Q: What does DFT-PBEsol give for rhombohedral Cs₃Rb₂AuBi₂ (R3̄m)?
A: The formation energy is -0.4 eV per atom.

Q: What does DFT-PBEsol give for orthorhombic Sr₈BiSb₃O₂ (Amm2)?
A: The formation energy is -1.6 eV per atom.

Task: estimate the DFT-HSE06 result for tetragonal Ba₁₂Al₂Zn (I4/m).
Answer: formation energy -0.1 eV per atom

Task: estimate the SevenNet-l3i5 (machine-learned potential) result for tetragonal Zr₃Mn₂Zn (P4/mmm).
Answer: formation energy -0.2 eV per atom